crystal & space group & system & method & remark & result \\
\hline
Yb2HfZrSb2 & P-4m2 & - & r2SCAN+rVV10 & - & enthalpy of formation -0.89 eV per atom \\
Zn-doped GaAs (10^20.7 cm⁻³) grown at 900 °C with an anion share of 0.72 & - & - & VASP (PBEsol) & - & log₁₀ of the free-hole density n_h in cm⁻³ 20.70; log₁₀(solubility/cm⁻³) 20.86; dopant supersaturation -0.120 eV \\
LaS & P63/mmc & - & r2SCAN & - & net magnetization 0.00 Bohr magnetons per atom \\
Y2Co2I & P-6m2, No. 187 & - & r2SCAN & - & energy relative to competing phases -25 meV/atom; Fermi-level density of states 0.37 per eV per atom \\
Ta2Be & I4/mcm, No. 140 & (211) surface & r2SCAN & - & electron work function 4.53 eV \\
Mg4Cu3As4 & P-42m & - & r2SCAN & - & enthalpy of formation -0.46 eV per atom \\
B-type CoSi2 contact to 2 × 10²⁰ cm⁻³ doped Si with 1/3 monolayer of B in atomic plane 0 & - & - & our DFT code (PBE) & - & n-type Schottky barrier height 0.479 eV; W_sep 2.88 J/m²; depth of the Fermi level E_F inside the slab's energy bands 0.00 eV; log₁₀ of the contact resistivity for p-type doping -8.91 Ω cm² \\
GeHBr2(CN) structure & - & - & our DFT code (PBE-D3) & - & E_lattice 70.0 kJ/mol; volume occupied by one mole 82.9 cm³/mol \\
ZrRhGa & Pnma, No. 62 & (210) surface & PET-MAD, on structures that it relaxed and DFT didn't & on (210), nearest to Rh and Zr & energy barrier for dissociating gaseous N2 on the surface from a machine learning force field (MLFF), with structures optimised by the same model 0.54 eV; dissociation barrier of adsorbed N2 (MLIP, on MLIP-relaxed structures) 1.44 eV; energy of the N2 dissociation transition state, optimised and evaluated with a machine-learned interatomic potential 0.54 eV \\
alpha-NaFeO2-type SrHfN2 & - & - & r2SCAN & - & net magnetization 0.00 Bohr magnetons per atom \\
Ruddlesden-Popper Sr2FeO4 & - & - & r2SCAN & the magnetic order is undecided & net magnetization 0.54 Bohr magnetons per atom \\
MgCd3SSe3 on GaIn3As4 at +0% strain, cation first & - & - & VASP (PBE) & positive if it keeps its carrier in the second material & valence band offset 1.33 eV; ΔE_c 0.0605 eV \\
TlTcO4Cl2 & Fmm2, No. 42 & - & r2SCAN+rVV10 & - & V/N 21.6 Å3/atom \\
hydrogen dissolved in W alloyed with 20 ppm Ru at 300 °C & - & - & PBE with harmonic transition-state theory and trapping & - & log10 of the effective diffusion coefficient in m² s⁻¹ -8.451; decimal logarithm of the permeability coefficient Φ in mol s⁻¹ m⁻¹ Pa^(−½) -17.51 \\
ZnSbO2Br & P4mm, No. 99 & (100) surface & band alignment in G0W0 (on r2SCAN's bands) & - & ionization energy (G0W0) 7.85 eV; EA (G0W0, most stable surface) 4.36 eV \\
Ca2PtIn & Fm-3m, No. 225 & - & PBE & - & D_calc 6.61 g/cm³; E_coh 3.50 eV per atom; Fermi-level density of states 0.59 per eV per atom \\
BaNiN & Pbcm, No. 57 & (010) surface & r2SCAN & - & electron work function 1.94 eV \\
LiLa2HO3 & Immm, No. 71 & - & r2SCAN & - & net magnetization 0.00 Bohr magnetons per atom \\
LaRh2Si2 & I4/mmm, No. 139 & (103) surface & r2SCAN+rVV10 & - & surface formation energy 1.64 J/m² \\
Zn-doped GaAs (10^18.24 cm⁻³) grown at 420 °C with an anion share of 0.53 & - & - & our DFT code (r2SCAN) & an upper limit & log₁₀ of the charge carried by compensating defects in e per cm³ 12 \\
HgAlP3O9 & P-6c2, No. 188 & - & DD-r2SCANH with spin-orbit coupling & - & computed energy gap 5.77 eV \\
Cu: the Cu(111) surface with 2 Cu and 1 Si added, structure 19e7d8 & - & - & our DFT code (PBEsol) & - & energy change from the start -0.44 eV \\
cubic GaN, doped with 10^16 cm⁻³ Mg, grown at 750 °C with anion share 1 & - & - & VASP (PBEsol) & - & acceptor ionisation energy 0.127 eV \\
CoCuZnGa2 & P3m1, No. 156 & - & r2SCAN & - & net magnetization 0.00 Bohr magnetons per atom \\